First-principles data

Crystal	Case	Theory	Remark	V_built-in (top-electrode minus bottom-electrode electron barrier, zero electric displacement) [V]
shorted MFM stack of RuAl(110)/o-Hf0.5Zr0.5O2(001) (Pca21)/RuAl(110)	8 cation planes thick, ordered alloy, CsCl-type RuAl strained to fit the film, abrupt single-domain model, polarization counted from cubic fluorite, with 1/2 O added and 1/2 H added for each outermost cation at its top interface	r²SCAN+rVV10	not checked against measurements; such voltages were far off in lab checks, mostly with the wrong sign	0.06
short-circuited Mo(110)/Hf0.5Zr0.5O2(001)/Mo(110) capacitor with a polar Pca2_1 film	8 cation planes thick, ordered alloy, bcc Mo strained to fit the film, abrupt single-domain model, polarization counted from cubic fluorite, with 1 O added for each outermost cation at its top interface	r²SCAN+rVV10	not checked against measurements; such voltages were far off in lab checks, mostly with the wrong sign	0.22